First-principles data

crystal; space group; case; method; remark; computed max. energy gap near EF [eV]
Sr2CuP2O8; No. 12; point defect v_{O}^× (site 1 of 3), periodic cell with 26 atoms; HSE06; "not the ground state; doubtful"; 2.353